| Crystal | Space group | Theory | Result |
|---|---|---|---|
| BaAgBi | P-6m2, #187 | r²SCAN | G-modulus 22 GPa; elastic modulus 55 GPa |
| PaPtSi | P-3m1 | r²SCAN | G-modulus 65 GPa; elastic modulus 173 GPa |
| RuRhZnSb | P4/nmm | r²SCAN | G-modulus 67 GPa; elastic modulus 181 GPa |
| EuRu₂As₂ | I4/mmm, #139 | r²SCAN | G-modulus 49.7 GPa |
| Tm₄Ag₉In₃ | Pm-3m, #221 | PBE | G-modulus 19.1 GPa; elastic modulus 53 GPa |
| rubidium tetrafluoroaluminate | P-62m, #189 | r2SCAN+rVV10 | G-modulus 27 GPa; elastic modulus 67 GPa |
| Eu2GeS4 | P21 | r²SCAN | G-modulus 13 GPa; elastic modulus 33 GPa |
| K₂MgH₄ | I4/mmm, #139 | r²SCAN | G-modulus 19 GPa; elastic modulus 45 GPa |
| AgAuHgP₂ | Cmcm, #63 | r2SCAN+rVV10 | G-modulus 21 GPa; elastic modulus 57 GPa |
| NiB2O4 | C2 | r2SCAN+U | G-modulus 119 GPa; elastic modulus 298 GPa |
| Ni3Ga | Pm-3m | PBE | G-modulus 78 GPa; elastic modulus 205 GPa |
| alpha-CeAl3 | P63/mmc | PBE | G-modulus 45 GPa; elastic modulus 112 GPa |